Computed values

Crystal & Symmetry & System & Theory & Result \\
\hline
CuGeAsSe & Pmn21 & temperature: 300 & Boltzmann equation in r2SCAN & mode-averaged phonon linewidth normalized by frequency at 300 K with the r2SCAN meta-GGA 1.4 %; relative coherence contribution to the lattice thermal conductivity at 300 K (r2SCAN) 0.95 % \\
Fe$_{9}$Ti$_{7}$O$_{24}$ & P1 & - & r2SCAN+U, with HSE06's ε∞ & static relative permittivity 22 \\
Zr$_{3}$Co$_{8}$Cu & R3m & - & DFT (r2SCAN) & E$_{f}$ -0.2 eV/atom \\
SrMg$_{2}$O$_{3}$ & Immm & - & r2SCAN0 & E$_{f}$ -2.9 eV/atom \\
Cu2GeTe2Se & Cc & - & DFT (r2SCAN) & bulk modulus B$_{0}$ 58 GPa \\
Ce2Co3Ga5 & Ibam & - & DFT (r2SCAN) & E$_{f}$ -0.4 eV/atom \\
Hg$_{2}$Cd$_{2}$ZnTe$_{5}$(001) slab & I$\bar{4}$m2 & - & r2SCAN+rVV10 & γ$_{surf}$ 0.2 J/m^2 \\
Y$_{4}$CI$_{5}$ & C2/m & - & optB86b-vdW & E$_{f}$ -1.2 eV/atom \\
BaAlBO4 & P21/c & - & DFT (r2SCAN) & volume per atom 15 Å³ per atom \\
Ca$_{6}$ZrO$_{8}$ & Fm$\bar{3}$m & - & hybrid DFT (HSE06) & a-axis lattice thermal conductivity at 300 K (BTE, HSE06) 6.89 W m⁻¹ K⁻¹; κ$_{ph}$,b (300 K, HSE06 BTE) 6.89 W m⁻¹ K⁻¹; BTE-predicted c-direction phonon thermal conductivity κ$_{ph}$ at 300 K in HSE06 6.89 W m⁻¹ K⁻¹; HSE06 BTE mean free path Λ$_{50}$ at 50% thermal conductivity accumulation at 300 K 50.1 nm; Tr(κ$_{L}$)/3 of the isotope-pure crystal at 300 K from the phonon Boltzmann equation with HSE06 6.98 W m⁻¹ K⁻¹; relative contribution of four-phonon processes to the scattering of heat-carrying modes at 300 K, from the Boltzmann transport equation with HSE06 5.0 % \\
Ba2Zn5Ge3 & Ibam & - & Meep, on r2SCAN & extinction ratio of the wire-grid polariser at a wavelength of 193 nm 9.6 dB; wire-grid polarizer transmittance at 193 nm 26 % \\
NaS$_{2}$(001) slab & I$\bar{4}$2d & - & DFT (r2SCAN) & γ$_{surf}$ 0.3 J/m^2 \\
In$_{3}$PTe$_{3}$ & Pmn2$_{1}$ & - & DFT (r2SCAN) & E$_{f}$ -0.4 eV/atom \\
A15 Zr3Au & Pm-3n & - & DFT (r2SCAN) & calculated density 9.35 g/cm3; energy relative to competing phases -37 meV atom⁻¹; cohesive energy per atom 5.50 eV/atom; Fermi-level density of states 0.92 per eV per atom \\
LiMgGaF$_{6}$(210) slab & P4$_{2}$nm & - & DFT (r2SCAN) & γ$_{surf}$ 0.9 J/m^2 \\
SrAg$_{4}$Cd(11$\bar{2}$1) slab & P$\bar{6}$m2 & - & DFT (r2SCAN) & γ$_{surf}$ 0.8 J/m^2 \\
Nb$_{2}$Se & P4/nmm & - & isotropic Eliashberg theory in r2SCAN & superconducting T$_{c}$ within the isotropic approximation to Eliashberg theory 6.6 K \\
BaAl$_{2}$Se$_{4}$ & Cccm & - & r2SCAN+rVV10 & volume per atom 29 Å³ per atom \\
CaPb$_{3}$ & Pm$\bar{3}$m & - & DFT (r2SCAN) & net spin moment 0.0 μB/atom \\
MgHgO$_{2}$ & R$\bar{3}$m & - & hybrid DFT (HSE06) & theoretical direct band gap 3.76 eV; theoretical band gap including spin-orbit coupling 3.18 eV; calculated density 7.95 g/cm3; energy relative to competing phases 16 meV atom⁻¹ \\
NaGaSi$_{2}$O$_{6}$ clinopyroxene(100) slab & - & - & DFT (r2SCAN) & γ$_{surf}$ 1.0 J/m^2 \\
β-Ca$_{2}$SiO$_{4}$ & P2$_{1}$/c & - & DFT (r2SCAN) & aa component of the lattice thermal conductivity tensor at 300 K (BTE with r2SCAN force constants) 2.58 W m⁻¹ K⁻¹; component of the lattice thermal conductivity tensor along b at 300 K (DFT-r2SCAN, BTE) 3.40 W m⁻¹ K⁻¹; κ$_{L}$ along c at 300 K (r2SCAN-BTE) 2.63 W m⁻¹ K⁻¹; phonon mean free path at 50% cumulative lattice thermal conductivity at 300 K (BTE, r2SCAN) 12.7 nm; average lattice thermal conductivity κ$_{L}$ at 300 K without isotope scattering (Boltzmann transport equation, r2SCAN) 2.90 W m⁻¹ K⁻¹; four-phonon contribution to the total scattering rate of heat-carrying phonons at 300 K (BTE, r2SCAN) 12.5 % \\
Sb$_{8}$S$_{3}$ & R$\bar{3}$m & - & r2SCAN+D4 & modulus of elasticity in shear 21 GPa; E 53 GPa \\
double perovskite Sr$_{2}$AlTaO$_{6}$ & Fm$\bar{3}$m & - & r2SCAN, harmonic & minimum optical phonon frequency at q = 0 (r2SCAN, imaginary given as negative) 47 cm⁻¹; frequency of the top phonon branch at Γ at the r2SCAN level, ignoring LO-TO splitting 868 cm⁻¹; DFT (r2SCAN) frequency of the lowest-lying period-doubling lattice mode (imaginary taken as negative) 94 cm⁻¹; r2SCAN most negative phonon frequency (0 if no imaginary modes) 0 cm⁻¹; maximum phonon energy ħω_max (r²SCAN) 868 cm⁻¹; average phonon frequency ⟨ω⟩ calculated with r2SCAN 350 cm⁻¹ \\
Sr$_{3}$Al$_{2}$Ge$_{4}$ & C2/m & - & DFT (r2SCAN) & volume per atom 25 Å³ per atom \\
BaMo$_{2}$O$_{4}$(PO$_{4}$)$_{2}$ & P2$_{1}$/c & - & DFT (r2SCAN) & E$_{f}$ -2.5 eV/atom \\
HfTe4 & P21/m & - & DFT (r2SCAN) & net spin moment 0.0 μB/atom \\
thortveitite (Sc$_{2}$Si$_{2}$O$_{7}$) & C2/m & - & PBE0 & E$_{f}$ -3.3 eV/atom \\
CaMg$_{3}$Si$_{4}$O$_{12}$ & C2 & - & r2SCAN with the gap of HSE06, with independent particles & largest principal static electronic refractive index n(0) 1.64; effective single-oscillator energy 13.8 eV \\
ZnAlAsS & Pca2$_{1}$ & - & r2SCANh & E$_{f}$ -0.8 eV/atom \\
Pm3Nb2N6 & I4/mmm & (001) surface & DFT (r2SCAN) & work function φ 2.8 eV \\
Ba$_{2}$Ca(BO$_{3}$)$_{2}$ & R$\bar{3}$m & - & DFT (r2SCAN) & theoretical direct band gap 5.03 eV \\